Calculated properties

We ran HSE06 on Pt(Si)-Al(Si) in diamond cubic silicon (space group Fd-3m) (charge 0, spin 1/2, about C1 symmetry, nucleus: Si with 4 Si at 2.34 to 2.35 Å, 6.12 Å from the atom with the most spin, mean of 2 alike) (remark: the isotropic part lacks core polarization) and found that its isotropic hyperfine interaction with the ²⁹Si nucleus is -20.6 MHz and its ²⁹Si anisotropic hyperfine parameter b (with A∥ = a + 2b) is -4.92 MHz.

When the Cu(Si) defect in sinoite (disilicon dinitride oxide) (charge -2, spin 1/2, about C1 symmetry, nucleus: Si with 1 O at 1.57 Å and 3 N at 1.74 to 1.75 Å, 3.02 Å from the atom with the most spin) is calculated with DD-PBE0 on HSE06 geometries (remark: the isotropic part lacks core polarization), the isotropic hyperfine interaction with the ²⁹Si nucleus is -8.63 MHz and the ²⁹Si anisotropic hyperfine parameter b (with A∥ = a + 2b) is -1.24 MHz.